Ag2 Ca1 Ga3 [#191] by TM -> density of states N(E) averaged over approximately EF ± 0.2 eV 0.262 states/eV per atom
In1 V2 W1 [#123], using the Ti₂WIn cell parameters by DFT-PBEsol -> frequency of the lowest Γ-point optical mode (negative values denote imaginary frequencies) 101.7 1/cm